Relaxed structures from a DFT study of Ni on Ge's site in GeO2 (P42/mnm)

They can include metastable forms, forms that only their symmetry keeps from distorting, and reference structures, such as a clean host or a free molecule. Many lattices were held, and may come from another functional. Learned potentials proposed many of the starting structures, and made any amorphous part.

A supercell with the defect (47 Ge, 1 Ni and 96 O atoms, charge -1, net moment 3 μB), relaxed in HSE06:
144
Lattice="0 8.8233 8.6103 8.8233 0 -8.6103 0 8.8233 -8.6103" pbc="T T T"
O 7.491 7.491 -14.413
Ge 8.802 8.802 -14.357
O 7.996 5.239 -12.915
Ni 6.618 6.618 -12.915
O 5.239 7.996 -12.915
O 7.969 9.677 -12.915
Ge 6.623 11.022 -12.915
Ge 8.821 4.414 -11.487
Ge 4.415 8.821 -11.487
Ge 8.802 8.802 -11.473
O 5.765 10.182 -11.478
O 7.473 11.886 -11.481
O 7.492 7.492 -11.416
Ge 6.618 6.618 -10.06
O 7.978 5.257 -10.04
O 5.257 7.978 -10.04
O 3.555 9.68 -10.049
O 7.981 9.696 -10.034
Ge 6.622 11.029 -10.045
O 5.267 12.381 -10.048
O 7.971 14.088 -10.046
O 7.47 3.061 -8.611
Ge 4.413 4.413 -8.609
O 5.764 5.764 -8.603
O 3.061 7.47 -8.611
O 7.471 7.471 -8.602
Ge 4.411 8.824 -8.615
Ge 8.822 8.822 -8.608
O 5.765 10.173 -8.611
O 7.47 11.885 -8.609
O 7.981 0.872 -7.187
Ge 6.621 2.205 -7.176
O 5.267 3.558 -7.173
O 3.558 5.267 -7.173
O 7.97 5.264 -7.174
Ge 2.205 6.621 -7.176
Ge 6.618 6.617 -7.179
O 0.872 7.981 -7.187
O 5.264 7.971 -7.174
O 3.558 9.677 -7.178
O 7.968 9.677 -7.173
Ge 2.206 11.029 -7.17
Ge 6.613 11.03 -7.176
O 5.254 12.362 -7.187
O 7.978 14.081 -7.18
Ge 6.617 15.44 -7.161
O 5.743 14.567 -5.805
O 5.765 1.359 -5.743
O 3.062 3.062 -5.743
O 7.473 3.063 -5.74
Ge 4.41 4.41 -5.739
O 1.359 5.765 -5.743
O 5.764 5.764 -5.739
O 3.063 7.472 -5.739
O 7.471 7.471 -5.739
Ge 4.411 8.823 -5.741
O 1.35 10.173 -5.739
O 5.762 10.172 -5.74
O 3.062 11.885 -5.739
O 7.47 11.876 -5.743
Ge 8.82 13.238 -5.734
Ge 4.433 13.257 -5.747
O 3.542 0.869 -4.305
Ge 2.206 2.206 -4.305
O 0.869 3.542 -4.305
O 5.267 3.558 -4.305
O 3.558 5.268 -4.305
O 7.968 5.267 -4.305
Ge 2.199 6.623 -4.305
Ge 6.617 6.617 -4.305
O 0.854 7.969 -4.305
O 5.267 7.968 -4.305
O 3.56 9.675 -4.305
O 7.967 9.677 -4.305
Ge 2.206 11.029 -4.305
Ge 6.612 11.036 -4.305
O 0.852 12.383 -4.305
O 5.266 12.381 -4.305
O 3.558 14.089 -4.305
Ge 2.213 15.435 -4.305
O 3.061 3.062 -2.867
Ge 4.41 4.41 -2.871
O 1.359 5.765 -2.867
O 5.764 5.764 -2.871
O 3.063 7.473 -2.871
O 7.471 7.471 -2.871
Ge 4.411 8.823 -2.869
O 1.35 10.173 -2.871
O 5.762 10.172 -2.871
O 3.062 11.885 -2.871
O 7.47 11.876 -2.868
Ge 0 13.235 -2.869
Ge 4.433 13.257 -2.864
O 1.349 14.586 -2.871
O 3.053 16.293 -2.867
O 5.744 14.568 -2.807
Ge 2.206 2.206 -1.434
O 0.857 3.555 -1.439
O 3.558 5.267 -1.437
Ge 2.205 6.622 -1.434
Ge 6.617 6.617 -1.432
O 0.873 7.981 -1.423
O 5.264 7.971 -1.436
O 3.558 9.677 -1.433
O 7.968 9.677 -1.437
Ge 2.206 11.029 -1.44
Ge 6.614 11.03 -1.434
O 0.853 12.382 -1.433
O 5.255 12.363 -1.424
O 3.539 14.078 -1.423
Ge 2.206 15.437 -1.434
O 0.853 16.791 -1.437
O 1.353 1.353 -0.002
O 3.058 3.058 -0.002
Ge 0.001 4.411 -0.005
Ge 4.413 4.413 -0.002
O 1.35 5.765 -0.001
O 5.764 5.764 -0.008
O 3.061 7.47 0.001
O 7.471 7.471 -0.008
Ge 4.411 8.824 0.005
Ge 8.822 8.822 -0.002
O 1.353 10.177 0.002
O 5.765 10.174 0.001
O 3.058 11.882 0.002
Ge 0.001 13.234 0.005
O 1.35 14.588 0.001
O 0.853 3.558 1.433
O 3.538 5.254 1.423
Ge 2.206 6.613 1.434
O 0.854 7.968 1.437
O 5.257 7.978 1.43
O 3.555 9.68 1.439
Ge 2.206 11.029 1.434
O 0.857 12.378 1.439
Ge 0 4.411 2.869
O 1.349 5.762 2.871
O 3.052 7.47 2.867
Ge 0.001 8.825 2.871
Ge 4.414 8.82 2.877
O 1.35 10.173 2.867
O 0.853 7.967 4.305
Ge 0.001 8.825 5.739
O 1.35 10.173 5.743
